{"compound": "niobium tungsten telluride NbWTe4", "space_group": "No. 31", "method": "SevenNet-0 (machine-learned potential)", "remark": "doubtful: it includes the strain energy of another functional's geometry", "enthalpy of formation [eV per atom]": -0.3}
{"compound": "Zn4TeSe2O", "space_group": "No. 111", "method": "MACE-MPA-0 (machine-learned potential)", "enthalpy of formation [eV per atom]": -0.8}
{"compound": "tin germanide Sn5Ge11", "space_group": "No. 6", "method": "r²SCAN+rVV10", "enthalpy of formation [eV per atom]": 0.1}
{"compound": "BaPbZrSnO6", "space_group": "No. 25", "method": "r²SCAN", "remark": "doubtful: it includes the strain energy of another functional's geometry", "enthalpy of formation [eV per atom]": -2.6}
{"compound": "Co4Sb3AsS4", "space_group": "No. 146", "method": "PBEsol", "enthalpy of formation [eV per atom]": -0.5}
{"compound": "MgHg3SO3", "space_group": "No. 156", "method": "MACE-MPA-0 (machine-learned potential)", "enthalpy of formation [eV per atom]": -0.7}
{"compound": "Ni2GeSi", "space_group": "No. 11", "method": "PBEsol", "remark": "doubtful: it includes the strain energy of another functional's geometry", "enthalpy of formation [eV per atom]": -0.5}
{"compound": "Mn2AgAl intermetallic", "space_group": "No. 123", "method": "LDA", "remark": "not the ground state", "enthalpy of formation [eV per atom]": 0.2}
{"compound": "Zr2GeSiO8", "space_group": "I-4", "method": "r²SCAN+D3(BJ)", "enthalpy of formation [eV per atom]": -3.1}
{"compound": "molybdenum rhenium sulfide MoReS4", "space_group": "No. 12", "method": "PBE+D3(BJ)", "enthalpy of formation [eV per atom]": -0.7}
{"compound": "strontium titanium molybdenum oxide Sr3TiMoO8", "space_group": "No. 160", "method": "PBEsol", "enthalpy of formation [eV per atom]": -2.8}
{"compound": "ReAg2Cl6", "space_group": "R-3", "method": "LDA", "remark": "doubtful: it includes the strain energy of another functional's geometry", "enthalpy of formation [eV per atom]": -0.6}